DFT results

HSE06 hybrid DFT run on m-zirconia, (Nb_Zr–Si_Zr) defect complex, spin-1 center in the -1 charge state, symmetry close to C1 finished: total spin-up minus spin-down population of the Nb atoms = 1.50 electrons, total spin-up minus spin-down population of the O atoms = 0.39 electrons, total spin-up minus spin-down population of the Si atoms = 0.01 electrons, total spin-up minus spin-down population of the Zr atoms = 0.11 electrons
PBEsol ΔSCF on r2SCAN+rVV10 geometries run on distorted, bare (100) slab of cubic TaN, surface Ta atom (bonded to 5 N, and to Cl of the adsorbate; 0.5 Å below the adsorbate-free surface's top heavy atom; one of 4 alike) beside reacted GeCl4 (split into Cl2Ge (on Ta) and 2 × Cl (on Ta)), at a coverage of 0.65/nm² (remark: its lab check passed, but had no case like this; the thin slab distorts; the surface is metastable, as it has a lower form; the slab is probably too thin, so it may be 0.4 eV off; other products may be lower) finished: tantalum 4f7/2 core-electron binding energy shift (ΔCEBE) from the same level in the substrate = -0.01 eV
HSE06 hybrid DFT run on O-vacancy defect with NH added, near the a-HfO2/a-SiO2 heterointerface, distance from interface 1 into the amorphous SiO2: 5.5 Å (remark: one site in one model; not checked against measurements) finished: binding energy with respect to a gas-phase NH radical, positive when bound, with charge q = +2 before and after = 2.85 eV, binding energy with respect to a gas-phase NH radical, positive when bound, with charge q = +1 before and after = 4.64 eV, binding energy with respect to a gas-phase NH radical, positive when bound, with charge q = 0 before and after = 4.66 eV, energy cost of removing the bound NH as a free radical when εF lies at the valence band maximum (VBM) of amorphous HfO2 = 2.85 eV, binding energy with respect to the gas-phase NH radical (positive when bound) for a Fermi level in the middle of the amorphous HfO2 band gap = 4.66 eV, binding energy relative to an isolated NH radical (positive if bound) with the Fermi level at the conduction band minimum of amorphous HfO2 = 4.66 eV
HISS run on cubic diamond (carbon), Rh_C, N↑ − N↓ equivalent to 1 μB at q = 0 and 0 μB at q = -1 (remark: the spin is unsure; such values missed their lab check) finished: vertical optical emission energy, conduction band to defect, charge 0 before capture = 1.14 eV, vertical photoionisation energy for electron release from charge state -1 = 1.81 eV, vertical emission energy for radiative hole capture at charge state -1 = 4.21 eV, vertical photoionization energy for hole emission from charge state 0 = 4.88 eV